DFT results

With SOGGA, we obtain for neutral Ti on the La site (Ti_La) (site 2 of 3) in La₃Ti₄O₁₂ (space group #38) (38-atom simulation cell, with respect to the elemental phases) (remark: doubtful: it includes the strain energy of another functional's geometry) a defect formation energy of 4.05 eV.

Calculations on Hf incorporated on the Ca sublattice (Hf_Ca) in CaPt₄Si₂ (space group #136) (1 in every 4 substituted) with AM05 yield a density of states within about 0.4 eV of the Fermi level of 0.429 states/eV per atom.

Calculations on the (11-20) surface of TiW6 (space group R-3) (5.9 Å film) with EAM (force field) yield a surface energy of 3.09 J/m2.

Calculations on VMo₆ (space group #12) with vdW-DF2 yield a calculated band gap of 0.00 eV.

With r²SCAN-L, we obtain for a neutral vacant O site (Va_O) (site 2 of 3) in SrPbHf₂O₆ (space group #44) (30-atom simulation cell, with respect to the elemental phases) (remark: doubtful: it includes the strain energy of another functional's geometry) a defect formation energy of 6.08 eV.

With DFT (LDA), we obtain for a neutral Pd vacancy (site 6 of 7) in PtPd14Bi (space group Amm2) (32-atom cell) a density of states within about 0.4 eV of the Fermi level of 1.520 states/eV per atom.

With r²SCAN+rVV10, we obtain for a neutral vacant Ni site (Va_Ni) (11-fold site) in Ni₆HfGe₄ (space group #187) (33 atoms/cell) a density of states within about 0.4 eV of the Fermi level of 0.489 states/eV per atom.

Calculations on Mg₂Sc₃Cu (space group #123) with SevenNet-l3i5 (machine-learned potential) yield an energy of formation of -0.13 eV/atom.

With HLE16, we obtain for TiPt₃S₃Se₅ (space group #8) a calculated widest gap near the Fermi level of 0.200 eV and a calculated gap between filled and empty levels of 0.200 eV.

With DFT-PBEsol, we obtain for Zr₂TiCu (space group #123) (remark: without LO-TO splitting) a top optical phonon of 239 cm-1.

With r²SCAN+SOC, we obtain for a 2D sheet of Si₂Te an ionization energy of 4.17 eV.

Calculations on ScIn₂N₃ (space group #71) with r²SCAN+rVV10+SOC yield an energy of formation of -0.73 eV/atom.

With DFT-PBEsol, we obtain for Cd₄Hg₆Se₄TeS₅ (space group #6) a density of 6.824 g/cm³, a mean distance to the nearest neighbour of 2.575 Å, a lattice constant a of 7.397 Å, a lattice constant b of 4.261 Å, a lattice constant c of 17.60 Å and a β of the conventional cell of 98.07 °.

Calculations on Hf₄C₂SiGe(112̄0) (space group #187) (thickness t = 4.9 Å) with DFT-r2SCAN yield a density of states within about 0.2 eV of the Fermi level of 0.685 states/eV per atom.

Calculations on CaLa₂Zn(001) (space group #71) (thickness t = 6.1 Å) with DFT-PBEsol yield a surface energy of 1.05 J/m2.

With DFT-PBEsol, we obtain for BaAgZn₂ (space group #160) a lowest optical phonon at the zone centre (negative if imaginary) of 51.54 cm⁻¹.

With DFT-r2SCAN, we obtain for Zr incorporated on the Sn sublattice (Zr_Sn) in NiAs-type IrSn (space group #194) (6.25% Zr doping) a lattice constant a of 3.996 Å, a lattice constant c of 5.632 Å, a mean distance from the doped site to its 6 nearest neighbours of 2.745 Å and a change in volume per atom of 0.324 %.

With vdW-DF3-opt1, we obtain for the (100) surface of LaNiAgSi2 (space group P4/nmm) (8.3 Å film) a density of states within about 0.2 eV of the Fermi level of 0.650 states/eV per atom.

Calculations on MgAg₂SiTe₄ (space group #121) with r²SCAN+D4 (remark: doubtful: it includes the strain energy of another functional's geometry) yield an energy of formation of -0.31 eV/atom.

Calculations on AuAl₇ (space group #225) with DFT-PBEsol (remark: doubtful) yield a density of states within about 0.4 eV of the Fermi level of 0.377 states/eV per atom.

Calculations on a neutral vacant Nb site (Va_Nb) in Ti₅NbAl₂C₄ (space group #156) (48 atoms/cell) with DFT-r2SCAN yield a mean outward shift of the defect site's first shell of neighbours of 0.024 Å and a largest shift of a host atom of 0.057 Å.

With DFT-HSE06, we obtain for Al incorporated on the Pb sublattice (Al_Pb) in Zr₅Pb₃Sb (space group #193) (1 in every 12 substituted) a substitution energy of 0.02 eV.

With SevenNet-l3i5 (machine-learned potential), we obtain for BaIrRhSi₂ (space group #119) a shear modulus (Hill average) of 35.37 GPa, a Young's modulus (Hill average) of 91.35 GPa, an elastic constant C11 of 149.8 GPa, an elastic constant C12 of 73.31 GPa, an elastic constant C13 of 48.15 GPa and an elastic constant C33 of 74.24 GPa.

With DFT-r2SCAN, we obtain for TiNb2Sb (space group P42/mmc) a density of states within about 0.4 eV of the Fermi level of 1.014 states/eV per atom.